Simulation summary

Formula; Space group; System; Theory; Result
CaS; Fm-3m, cubic; on the lattice of SrS; DFT (PBEsol); "mean nearest-neighbour distance 2.988 angstrom; avg. NN distance at the Ca site (6 neighbors) 2.988 angstrom"
WVS₂Te₂; P3m1, trigonal; on the lattice of WMoS2Te2; HSE06 hybrid DFT; net magnetization 0.21 Bohr magnetons per atom